First-principles data

He_i⁰ in CuLuO2 (space group No. 194) (32-atom cell) was studied in HSE, where its largest displacement of a host atom equals 0.315 Å. Within r²SCAN, a neutral C interstitial in HfTi2Si2 (space group P4/mbm) (30-atom cell) is found to have a largest displacement of a host atom of 0.196 Å. N_i⁰ in Bi4Rh (space group No. 12) (30-atom cell) was studied in r²SCAN, where its largest displacement of a host atom equals 0.378 Å. Within HSE, a neutral Sr interstitial in BaSrAl4O8 (space group P-31m) (42-atom cell) is found to have a largest displacement of a host atom of 0.438 Å. A neutral Se interstitial in Sc4CSe3 (space group Cmmm) (32-atom cell) was studied in r²SCAN, where its largest displacement of a host atom equals 0.808 Å. Within r²SCAN, Va_Mg⁰ (next to 8 Ca and 6 Mg) in AlMg2Ca3 (space group No. 10) (48-atom cell) is found to have a largest displacement of a host atom of 0.152 Å. A neutral N interstitial in NaTi2O4 (space group Fd-3m) (28-atom cell) was studied in r²SCAN, where its largest displacement of a host atom equals 1.131 Å. Within r²SCAN, a neutral Bi interstitial in AgCuBiO4 (space group Imma) (28-atom cell) is found to have a largest displacement of a host atom of 2.011 Å.